r2SCAN+rVV10 gives Pm-3m NiAl(111) on R-3m RbLuO2(0001) a shortest distance across of 3.43 Å and an interface dipole of 2.99 eV.
r2SCAN+rVV10 with HSE06 band edges predicts that a phosphorene/GeSe van der Waals heterostructure (remark: this method failed a lab check: barrier for holes) has a hole barrier from the lower sheet into the upper of 0.352 eV.
r2SCAN+rVV10 gives Cu(111) [Fm-3m] on Ba3Nb2O8(0001) [R-3m] (remark: this method failed a lab check: work of separation) a work of separation of 0.461 J/m².
r2SCAN+rVV10 gives NbIr(110) [P4/mmm] on LaRh2(111) [Fd-3m] a work of separation of 3.47 J/m², a shortest distance across of 2.44 Å and a contact potential of 1.46 eV.
r2SCAN+rVV10 with HSE06 band edges predicts that Fm-3m TiC(100) on F-43m GaP(110) (remark: this method failed a lab check: a barrier's change between two metals on one substrate) has an electron barrier of 0.555 eV and a hole barrier of 1.66 eV.
r2SCAN+rVV10 with HSE06 band edges gives the Al(110) [Fm-3m]/BiFeO3(11-20) [R3c] contact (remark: this method failed a lab check: a barrier's change between two metals on one substrate) an electron barrier of 0.741 eV and a hole barrier of 2.64 eV.
r2SCAN+rVV10 gives Ni3P(110) [I-4] on MgSb2O6(100) [P42/mnm] (remark: this method failed a lab check: work of separation) a work of separation of 1.25 J/m².
r2SCAN meta-GGA gives NaPd4Cd8(100) surface in I4/mmm a surface energy of 0.83 J/m².
r2SCAN+rVV10 predicts that Pnnm OsAs2(010) on F-43m GaP(110) has a work of separation of 1.83 J/m², a shortest distance across of 2.46 Å and an interface dipole of -0.195 eV.
r2SCAN+rVV10 predicts that Ti5Si3(10-10) [P63/mcm] on ScNbO4(110) [P2/c] (remark: this method failed a lab check: work of separation) has a work of separation of 3.05 J/m².
r2SCAN+rVV10 predicts that F-43m ZnS(100) on Pnma SrCaSn(001), fit 2 has a work of separation of 1.36 J/m², a shortest distance across of 2.52 Å and an interface dipole of 1.59 eV.
r2SCAN+rVV10 gives TiW(111) [Fd-3m] [bcc (111)] on CaMg2Sb2(0001) [P-3m1], coincidence cell 4 (remark: this method failed a lab check: work of separation) a work of separation of 2.29 J/m².
r2SCAN+rVV10 with HSE06 band edges gives Nb2O5(111) [C2/c] deposited on LuTaO4(010) [P2/c] a valence offset (film less substrate) of 0.677 eV and a conduction offset (film less substrate) of -0.924 eV.
r2SCAN+rVV10 with HSE06 band edges predicts that WS2(0001) [P63/mmc] deposited on HfO2(101) [P42/nmc] has a valence offset (film less substrate) of 2.89 eV and a conduction offset (film less substrate) of -1.91 eV.
a dielectric-dependent hybrid with spin–orbit coupling predicts that SrHf0.5Ge0.5O3/PbHfO3 on NdScO3(001) (remark: this method failed a lab check: barrier for electrons) has an electron barrier from the first layer into the second of -2.66 eV.
r2SCAN+rVV10 predicts that WN(10-10) [P-6m2] on MgSe(100) [Fm-3m] has a shortest distance across of 3.19 Å and an interface dipole of 0.0194 eV.